First-principles data

TiVGe (I4/mmm, No. 139); WC (remark: doubtful: it includes the strain energy of another functional's geometry); E_f: -0.62 eV per atom
SrAgPO4 (Cmcm); TPSS (remark: doubtful: it includes the strain energy of another functional's geometry); E_f: -2.16 eV per atom
HfTeH2 (R3m); PBEsol+D3(BJ)+SOC; E_f: -0.64 eV per atom
SiNbC₂ (I4₁/amd, No. 141); DFT (r2SCAN); E_f: 0.20 eV per atom
TaB₂ (tantalum diboride) (Pmmn, No. 59); hybrid DFT (HSE06) (remark: doubtful: it includes the strain energy of another functional's geometry); E_f: -0.34 eV per atom; vs experiment: TaB2 (P6/mmm): formation enthalpy -209.3 kJ/mol (298 K)
Ta₂Mo₃IrAl₂ (P4mm, No. 99); DFT (r2SCAN); E_f: -0.26 eV per atom
TiNbMoAl₅ (P4/mmm, No. 123); SOGGA; E_f: -0.27 eV per atom
WTaRuNi (Pmmm, No. 47); AM05; E_f: -0.10 eV per atom
YNiMnZn (R3m); DFT-LDA (remark: doubtful: it includes the strain energy of another functional's geometry); E_f: 0.00 eV per atom
La₂Ge₂Te (R-3m, No. 166); PET-OMat-S (machine-learned potential); E_f: -1.10 eV per atom
NaScTiPbO6 (R3); DFT (r2SCAN); E_f: -2.54 eV per atom
Mn₂IrGe (P4/mmm, No. 123); r2SCAN+rVV10; E_f: -0.32 eV per atom